First-principles data

Crystal & Space group & Case & Method & Remark & Result \\
\hline
monoclinic BaBiClSr & Cm & - & r2SCAN & - & volume per atom 38.4 Å^3/atom \\
(100)-oriented tetragonal Co₂Ge₂Y surface & P4/nmm & 8.0 Å film & SG4 & - & workfunction 4.05 eV \\
GdIS & - & 2D slab & PBEsol & - & valence band maximum below the vacuum level 6.46 eV \\
(010)-oriented orthorhombic Ba₃I₂Si surface & Fddd & 3.5 Å film & r2SCAN & - & valence band maximum below the vacuum level 2.55 eV \\
trigonal AgAuBiInSn & P3m1 & - & r2SCAN & - & volumetric mass density 8.668 g cm⁻³; average nearest-neighbor distance ⟨d_NN⟩ 2.789 angstrom; unit-cell edge length a 4.667 angstrom; unit-cell edge length c 15.18 angstrom; average nearest-neighbor distance around Au (CN = 5) 2.754 angstrom; average nearest-neighbor distance around Ag (CN = 5) 2.828 angstrom \\
rhombohedral Cs₂O₃Sn₂ & R3̄m & neutral vacant Sn site, 28-atom cell, from the pure elements & LDA & doubtful: it includes the strain energy of another functional's geometry & formation energy E_f 3.58 eV \\
MnAu6Ag2 & C2/m & (100) surface, 8.6 Å film & LDA & - & DOS near E_F (about ±0.2 eV) 0.346 states/eV per atom; maximum local spin moment 4.200 μB \\
Sn4GeTe5 & R-3m & (11-20) surface, 8.8 Å film & mBEEF & doubtful: it includes the strain energy of another functional's geometry & surface energy σ 0.19 J m⁻² \\
HfSn3O8 & P2 & N substituting for O (site 4 of 4), 1 in 16 & SevenNet-l3i5 (machine-learned potential) & - & energy of substitution 4.50 eV \\
(101̄1)-oriented rhombohedral Al₂HfSc₄ surface & R3̄m & 8.2 Å film & SOGGA & - & DOS near E_F (about ±0.2 eV) 1.598 states/eV per atom \\
(112̄0)-oriented hexagonal AsPdY surface & P6₃mc & 4.3 Å film & HSE06 & - & calculated direct gap E_g,dir 1.609 eV \\
tetragonal Cu₂GaInPt₄ & I4/mmm & - & WC & - & volume per atom 14.6 Å^3/atom \\
V8W5 & R-3m & neutral W vacancy (15-fold site), 52-atom cell, V-rich & optB88-vdW & doubtful: it includes the strain energy of another functional's geometry & formation energy E_f 4.65 eV \\
tetragonal B₂Ta₃ & P4/mbm & B-site F, 1 in 12 & HSEsol & - & DOS near E_F (about ±0.4 eV) 0.229 states/eV per atom \\
trigonal C₂MoTa₃ & P3m1 & neutral vacant Ta site (site 2 of 3), 24-atom cell & r2SCAN & - & average outward relaxation of the first-neighbor shell around the defect 0.008 angstrom; displacement d_max of the most displaced host atom 0.094 angstrom \\
corundum-type V2O3 & R-3c & Hf substituting for V, 1 in 16 & r2SCAN & - & unit-cell edge length a 5.018 angstrom; unit-cell edge length c 14.04 angstrom; average distance from the dopant site to its 6 nearest neighbors 2.078 angstrom; relative variation of the volume per atom 2.041 % \\